Q: What does r2SCAN meta-GGA give for Ni<sub>2</sub>ZnSn in Fm-3m?
A: The bulk elastic modulus is 156 GPa.

Q: What does r2SCAN meta-GGA give for Mg15Hf48AuN16 in Fmm2?
A: The bulk elastic modulus is 126 GPa.

Task: estimate the r²SCAN+rVV10 result for Zr<sub>2</sub>Al<sub>3</sub>C<sub>4</sub> in P6<sub>3</sub>/mmc.
Answer: bulk elastic modulus 203 GPa
In experiments on Zr2Al3C4 (P63mc), the bulk modulus is 195 GPa (ceramic).

Q: What does r2SCAN meta-GGA give for RhIrO4 in Cmmm?
A: The bulk elastic modulus is 277 GPa.

Q: What does DFT (PBEsol) give for Sc<sub>5</sub>Si<sub>4</sub> in Pnma?
A: The bulk elastic modulus is 98 GPa.

Task: estimate the r2SCAN meta-GGA result for Ca<sub>4</sub>Al<sub>2</sub>Si<sub>2</sub>O<sub>11</sub> in C2.
Answer: bulk elastic modulus 153 GPa

Q: What does r2SCAN meta-GGA give for Hg<sub>16</sub>Cd<sub>15</sub>PdO<sub>16</sub>Se<sub>16</sub> in P1?
A: The bulk elastic modulus is 57 GPa.

Q: What does r2SCAN meta-GGA give for Dy<sub>4</sub>Te<sub>3</sub>S<sub>4</sub> in C2/m?
A: The bulk elastic modulus is 56 GPa.

Q: What does r²SCAN+rVV10 give for Bi(N<sub>3</sub>)<sub>3</sub> (bismuth(III) azide) in P-1?
A: The bulk elastic modulus is 26 GPa.

Task: estimate the r²SCAN+rVV10 result for K8Pb3CdCl16 in C2/m.
Answer: bulk elastic modulus 22 GPa

Task: estimate the r2SCAN meta-GGA result for Ta<sub>2</sub>Ni<sub>3</sub> in P4/nmm.
Answer: bulk elastic modulus 232 GPa

Q: What does r2SCAN meta-GGA give for LaDyO<sub>3</sub> (lanthanum dysprosium oxide) in Pnma?
A: The bulk elastic modulus is 148 GPa.

Task: estimate the r2SCAN meta-GGA result for CsYSe<sub>4</sub> in P4/nbm.
Answer: bulk elastic modulus 37 GPa

Q: What does r²SCAN+U+rVV10 give for Li<sub>4</sub>Ni<sub>3</sub>Sn(PO<sub>4</sub>)<sub>4</sub> in Pm?
A: The bulk elastic modulus is 89 GPa.

Task: estimate the r2SCAN meta-GGA result for olivine-type Mg<sub>2</sub>GeSe<sub>4</sub>.
Answer: bulk elastic modulus 48 GPa

Task: estimate the r²SCAN+rVV10 result for Ca<sub>2</sub>Ni<sub>3</sub>Rh in R-3m.
Answer: bulk elastic modulus 114 GPa

Task: estimate the r²SCAN+rVV10 result for LiZn<sub>3</sub>Ga in Cmcm.
Answer: bulk elastic modulus 68 GPa

Task: estimate the DFT (PBEsol) result for MAX-phase Ti<sub>2</sub>GaC.
Answer: bulk elastic modulus 152 GPa

Task: estimate the r2SCAN meta-GGA result for CuCd24Zn7O32 in Cm.
Answer: bulk elastic modulus 114 GPa

Q: What does r²SCAN+rVV10 give for PbTiO4 in I41md?
A: The bulk elastic modulus is 192 GPa.

Q: What does r²SCAN+rVV10 give for YbCu in Pnma?
A: The bulk elastic modulus is 56 GPa.

Task: estimate the r²SCAN+rVV10 result for CsHf<sub>2</sub>(AsO<sub>4</sub>)<sub>3</sub> in R-3c.
Answer: bulk elastic modulus 91 GPa

Task: estimate the r2SCAN meta-GGA result for Ni2Ga2Si in P-3m1.
Answer: bulk elastic modulus 159 GPa

Task: estimate the r2SCAN meta-GGA result for AgZn<sub>2</sub>AlS<sub>4</sub> in I-42m.
Answer: bulk elastic modulus 75 GPa